| crystal | space group | case | functional | remark | result |
|---|---|---|---|---|---|
| Ge (germanium) | Fd3̄m, no. 227 | C on an interstitial site at the Shockley partial with a 90° angle between Burgers vector and dislocation line, Burgers vector 1/6⟨112⟩, line along ⟨110⟩, glide plane (111), core structure: glide set, with the double-period reconstruction, one defect per 16.1 Å of line | HSE06 on r²SCAN geometries | not checked against measurements; an electronic state is unsure | lowest-formation-energy charge state in the dislocation core, EF at midgap 0.00 e; most stable charge state in the bulk with the Fermi level at mid-gap 0.00 e; ε(+1/0) − E_VBM in the bulk 0.32 eV; ε(0/-1) − E_VBM in the bulk 0.70 eV |
| C (carbon) | Fd3̄m, no. 227 | Ti_C at the 30° Shockley partial, Burgers vector 1/6⟨112⟩, line along ⟨110⟩, glide plane (111), core structure: glide set, with its core atoms paired along the line, one defect per 10.1 Å of line | HSE06 on r²SCAN geometries | not checked against measurements | lowest-formation-energy charge state in the dislocation core, EF at midgap 0.00 e; most stable charge state in the bulk with the Fermi level at mid-gap 0.00 e; charge transition level ε(0/-1) at the dislocation core, relative to the bulk VBM 3.87 eV; charge transition level ε(-1/-2) at the dislocation core, relative to the bulk VBM 4.42 eV; ε(0/-1) − E_VBM in the bulk 4.20 eV |